DFT results

## TiGe2O6 in No. 162
r2SCAN results
calculated band gap: 2.5 eV

## C10H8Cl2F2N2Pt in P-1, at 1.5 GPa
HSE06+D3(BJ) results
calculated band gap: 3.6 eV

## Ta2Au2C in No. 166
vdW-DF-cx results
calculated band gap: 0.0 eV

## Nb2VMn3 in No. 194, parallel spin configuration
HSE06 results
calculated band gap: 0.0 eV

## TiCrP in P-62m
LDA results
calculated band gap: 0.0 eV

## C15H30InN3O3S3 in No. 2
HSE12 results
calculated band gap: 5.3 eV

## PtAuAg2 in No. 166, +2.4% axial strain in the [0001] direction
BEEF-vdW results
calculated band gap: 0.0 eV

## VMo2Si3C6 in P3m1, +2% uniaxial strain along [1-100]
LDA results
calculated band gap: 0.0 eV

## Mg2Pt3Si in No. 166, lattice fixed to that of Mg2Ni3Si
HSE06 results
calculated band gap: 0.0 eV

## orthorhombic calcium zirconium trioxide, [010] axis strained by +1.6%, remaining dimensions unchanged
HSE06 results
calculated band gap: 5.6 eV

## Fr3Cs2AgSbP in No. 160
HSE06 results
calculated band gap: 1.1 eV

## TaW4MoP6 in No. 156
r²SCAN-L results
calculated band gap: 0.0 eV

## Au4Si in No. 87
HISS+SOC results
calculated band gap: 0.0 eV

## Na5NpO6 in No. 12, (100) plane strained biaxially by +1.5%
PBEsol results
calculated band gap: 1.3 eV

## In3Ga5P7Sb in No. 6
PBEsol results
calculated band gap: 0.0 eV

## NaLiCa2I6 in R3
HSEsol results
calculated band gap: 4.9 eV

## Be2HgZn2Te5 in I-4m2
r²SCAN0 results
calculated band gap: 3.0 eV

## Ga4TeSe3 in No. 186, +0.5% axial strain in the [1-100] direction
HSE06@PBE results
calculated band gap: 1.0 eV

## Sn2BiNbO6 in No. 146, +1.5% axial strain in the [11-20] direction
LDA results
calculated band gap: 1.8 eV

## Na4HgP2 in No. 166, +1.5% axial strain in the [0001] direction
HSE06@PBE results
calculated band gap: 1.5 eV

## Mn2CoInN in No. 123
WC results
calculated band gap: 0.0 eV

## Ag2BiAsSe4 in No. 74
r2SCAN results
calculated band gap: 0.0 eV

## Cu2PtNiAl4 in No. 123
r²SCAN+rVV10 results
calculated band gap: 0.0 eV

## MgSrO4 in No. 12, pressurized to 12 GPa
PBEsol results
calculated band gap: 1.8 eV